Computed values

We ran r2SCAN+rVV10 on a loss peak (mostly the O-H stretch of hydrogen-bonded OH bonded to Si) in the infrared difference spectrum (after less before, reacting groups only, field normal to the surface, 20 cm-1 line width) of the step O-SiHCl2* + H2O → O-SiHCl(OH)* + HCl (earlier: SiHCl3 binds at O-H and loses Cl as HCl) on amorphous SiO2 slab bearing 4.1 OH per square nanometer of surface (cell area 1.5 nm²) (remark: not checked against measurements; one small patch, and a learned potential made the glass; the product may have lower forms) and found that its integrated IR intensity of a single line as high as the loss peak, per cell is 18 km/mol.
When a loss peak (mostly the Si-H stretch of SiH bonded to three Si) in the infrared difference spectrum (after less before, reacting groups only, field normal to the surface, 20 cm-1 line width) of the step Si-H* + MoO2Cl2 → Si-MoO2Cl* + HCl on H/Si(110) at 1 ML coverage (one H atop each surface Si) (cell area 1.3 nm²) is calculated with r2SCAN+rVV10 (remark: not checked against measurements; this method's intensities are noisy on Si and Ge, and weak ones by twofold or more; the product may have lower forms), the integrated IR intensity of a single line as high as the loss peak, per cell is 48 km/mol.